Calculated properties

crystal  system  functional  remark  reactant E_ad (negative for exothermic adsorption) [eV]
α-cristobalite SiO2(101) with 4.9 single silanols per nm²  reaction Ga-O-H* + SiH(NMe2)3 → Ga-O-SiH(NMe2)2* + HNMe2 (next cycle's ligand exchange; following O-H* + GaMe3 → O-GaMe2* + CH4 and then O-GaMe2* + H2O → O-GaMe(OH)* + CH4 and then O-GaMe(OH)* + H2O → O-Ga(OH)2* + CH4; the grafted Ga is bonded to one O and one OH of the surface), 1.63 nm² cell  HSE06-D3(BJ)//r²SCAN+rVV10  not checked against measurements; includes a rearrangement of the surface; the starting surface has a lower form  -1.29